1. the W vacancy on Si/W-terminated C11b WSi2(103), ideal cut: PBEsol + transition-state theory with r²SCAN vibrations (remark: the same calculation in r2SCAN missed its lab check on pure metals' adatoms; a lower path may exist; may not be converged with the cell's size; uses lower magnetic states in which it wasn't relaxed; this ideal face wouldn't be stable in equilibrium) base-10 logarithm of the defect diffusion coefficient (cm²/s) parallel to [010] at 300 °C -28.3